First-principles data

Crystal  Symmetry  Case  Method  Result
BaCuFeO3  C2/c  -  r2SCAN meta-GGA  atomic volume 15.0 Å³ per atom
ScNbN2  #194  -  DFT (PBE)  atomic volume 10.9 Å³ per atom
Mn9O8Cl2  #115  element: Mn  PBEsol+U+V (U and V by linear response)  band gap calculated with PBEsol+U+V 0.93 eV
Rb2CoI4  #11  -  r²SCAN+U+rVV10  enthalpy of formation -1.13 eV/atom
HgBO2  #15  -  r2SCAN meta-GGA  enthalpy of formation -1.70 eV/atom
Ba2PdO3  #71  -  r²SCAN+rVV10  computed bandgap energy 0.28 eV
SrHg2ZnO4  #140  -  r2SCAN meta-GGA  atomic volume 16.3 Å³ per atom
Rb2PdSe2  #71  -  r2SCAN meta-GGA  ρ_calc 4.88 g/cm^3; decomposition energy ΔEd (compound minus competing phases) -42 meV/atom; cohesive energy (E_coh) 3.18 eV/atom